Q: What does a mean-field microkinetic model on RPBE//rev-vdW-DF2 (worse than guessing on published processes) give for thermal ALD of TiAl on Al-terminated γ-TiAl(110) from Ti(CH3CH(CH3)O)4, then Al(C2H5)3 (doses: 10 Pa for 2 s then 100 Pa for 10 s, with 5 s purges) (remark: this model missed its lab check; the model has no sink for the precursor's carbon, so any that stays limits growth; saturation is unsure, as dense layers rebuild the surface; no growth of TiAl, with solid C favoured; that may be false, as this functional puts deposition too far uphill; the co-reactant alone keeps depositing its own metal; not yet steady)?
A: The net Al deposition per ALD cycle at 400 °C is 0.22 atoms/nm² and the net Ti deposition per ALD cycle at 400 °C is 0.00 atoms/nm².

Task: estimate the a mean-field microkinetic model on RPBE//rev-vdW-DF2 (worse than guessing on published processes) result for thermal ALD of Al3Ta on Al-terminated Al3Ta(110) from TaCp(CO)4, then AlI3, then H2 (doses: 10 Pa for 2 s then 100 Pa for 10 s then 100 Pa for 10 s, with 5 s purges) (remark: this model missed its lab check; the model has no sink for the precursor's carbon, so any that stays limits growth; no growth of Al3Ta; that may be false, as this functional puts deposition too far uphill; not yet steady).
Answer: net Al deposition per ALD cycle at 200 °C -0.038 atoms/nm², net Ta deposition per ALD cycle at 200 °C 0.00 atoms/nm², net Al deposition per ALD cycle at 300 °C -0.12 atoms/nm² and net Ta deposition per ALD cycle at 300 °C 0.00 atoms/nm²

Task: estimate the a mean-field microkinetic model on r²SCAN+rVV10//rev-vdW-DF2 (worse than guessing on published processes) result for three-step thermal Al3Ti ALD on Al-terminated Al3Ti(110) (pulse sequence Ti(CH3CH(CH3)O)4 → Al(CH3)2Cl → H2) (doses: 10 Pa for 2 s then 100 Pa for 10 s then 100 Pa for 10 s, with 5 s purges) (remark: this model missed its lab check; the model has no sink for the precursor's carbon, so any that stays limits growth; saturation is unsure, as dense layers rebuild the surface; the cycles deposit an excess of the co-reactant's metal, with solid Al2O3 favoured; the co-reactant alone keeps depositing its own metal).
Answer: net Al deposition per ALD cycle at 300 °C 4.7 atoms/nm², net Ti deposition per ALD cycle at 300 °C 0.00 atoms/nm², net Al deposition per ALD cycle at 400 °C 420 atoms/nm² and net Ti deposition per ALD cycle at 400 °C 0.00 atoms/nm²

Task: estimate the a mean-field microkinetic model on r²SCAN+rVV10//rev-vdW-DF2 (worse than guessing on published processes) result for thermal ALD of RuAl on Al-terminated RuAl(100) from Ru(Me-amd)2(CO)2, then Al(C2H5)3 (doses: 10 Pa for 2 s then 100 Pa for 10 s, with 5 s purges, Me-amd: N,N'-dimethylacetamidinate) (remark: this model missed its lab check; depends on steps whose barriers are unknown; growth from the precursor alone may be false; the precursor already loosens a ligand as it lands; the model has no sink for the precursor's carbon, so any that stays limits growth; no growth of RuAl, with solid Al2O3 favoured; that may be false, as this functional puts deposition too far uphill; the co-reactant alone keeps depositing its own metal; not yet steady).
Answer: net Al deposition per ALD cycle at 200 °C 0.020 atoms/nm² and net Ru deposition per ALD cycle at 200 °C 0.00 atoms/nm²

Q: What does a mean-field microkinetic model on RPBE//rev-vdW-DF2 (worse than guessing on published processes) give for thermal ALD of NiAl on Al/Ni-terminated NiAl(110) from Ni(iPr-dad)2, then AlH(CH3)2 (doses: 10 Pa for 2 s then 100 Pa for 10 s, with 5 s purges, iPr-dad: 1,4-diisopropyl-1,4-diazabutadiene) (remark: this model missed its lab check; the model has no sink for the precursor's carbon, so any that stays limits growth; saturation is unsure, as dense layers rebuild the surface; the cycles deposit an excess of the co-reactant's metal, with solid C favoured; the co-reactant alone keeps depositing its own metal)?
A: The net Al deposition per ALD cycle at 400 °C is 5.1 atoms/nm² and the net Ni deposition per ALD cycle at 400 °C is 0.00 atoms/nm².

Q: What does a mean-field microkinetic model on optB88-vdW//rev-vdW-DF2 (worse than guessing on published processes) give for thermal ALD of CuAl2 on Al-terminated θ-CuAl2(001) from Cu(dmap)2, then AlH3(N(CH3)3) (doses: 10 Pa for 2 s then 100 Pa for 10 s, with 5 s purges, dmap: 1-dimethylamino-2-propoxide) (remark: this model missed its lab check; the precursor already loosens a ligand as it lands; the model has no sink for the precursor's carbon, so any that stays limits growth; some by-products' volatility is assumed; saturation is unsure, as dense layers rebuild the surface; the cycles deposit an excess of the co-reactant's metal, off the film's composition, with solid Al2O3 favoured; the co-reactant alone keeps depositing its own metal)?
A: The net Al deposition per ALD cycle at 300 °C is 1.3e+06 atoms/nm² and the net Cu deposition per ALD cycle at 300 °C is 1.2 atoms/nm².

Task: estimate the a mean-field microkinetic model on r²SCAN+rVV10//rev-vdW-DF2 (worse than guessing on published processes) result for CoAl atomic layer deposition (thermal, dose order Co(acac)3, Al(C2H5)3, starting surface Al/Co-terminated CoAl(110)) (doses: 10 Pa for 2 s then 100 Pa for 10 s, with 5 s purges, acac: acetylacetonate) (remark: this model missed its lab check; the model has no sink for the precursor's carbon, so any that stays limits growth; the slab's lower magnetic state isn't used; no growth of CoAl, with solid Al2O3 favoured; that may be false, as this functional puts deposition too far uphill).
Answer: net Al deposition per ALD cycle at 100 °C 0.00 atoms/nm² and net Co deposition per ALD cycle at 100 °C 0.00 atoms/nm²

Q: What does a mean-field microkinetic model on optB88-vdW//rev-vdW-DF2 (worse than guessing on published processes) give for thermal ALD of Al3Sc on Al/Sc-terminated Al3Sc(111) from Sc(MeCp)3, then Al(N(CH3)2)3, then H2 (doses: 10 Pa for 2 s then 100 Pa for 10 s then 100 Pa for 10 s, with 5 s purges) (remark: this model missed its lab check; growth from the precursor alone may be false; the precursor already loosens a ligand as it lands; the model has no sink for the precursor's carbon, so any that stays limits growth; saturation is unsure, as dense layers rebuild the surface; no growth of Al3Sc, with solid AlN favoured; that may be false, as this functional puts deposition too far uphill)?
A: The net Al deposition per ALD cycle at 100 °C is 0.00 atoms/nm² and the net Sc deposition per ALD cycle at 100 °C is 0.00 atoms/nm².

Q: What does a mean-field microkinetic model on r²SCAN+rVV10//rev-vdW-DF2 (worse than guessing on published processes) give for thermal ALD of RhAl on the Al/Rh-terminated (110) surface of RhAl (first half-cycle Rh(CH2CHCH2)3, second half-cycle AlH3(N(CH3)3)) (doses: 10 Pa for 2 s then 100 Pa for 10 s, with 5 s purges) (remark: this model missed its lab check; the model has no sink for the precursor's carbon, so any that stays limits growth; no growth of RhAl, with solid C favoured; that may be false, as this functional puts deposition too far uphill)?
A: The net Al deposition per ALD cycle at 100 °C is 0.00 atoms/nm² and the net Rh deposition per ALD cycle at 100 °C is 0.00 atoms/nm².

Q: What does a mean-field microkinetic model on r²SCAN+rVV10//rev-vdW-DF2 (worse than guessing on published processes) give for thermal ALD of IrAl on Al/Ir-terminated IrAl(110) from Ir(Me-amd)(CO)2, then AlI3, then H2 (doses: 10 Pa for 2 s then 100 Pa for 10 s then 100 Pa for 10 s, with 5 s purges, Me-amd: N,N'-dimethylacetamidinate) (remark: this model missed its lab check; growth from the precursor alone may be false; the precursor already loosens a ligand as it lands; the model has no sink for the precursor's carbon, so any that stays limits growth; no growth of IrAl, with solid C favoured; that may be false, as this functional puts deposition too far uphill)?
A: The net Al deposition per ALD cycle at 100 °C is 0.029 atoms/nm² and the net Ir deposition per ALD cycle at 100 °C is 0.029 atoms/nm².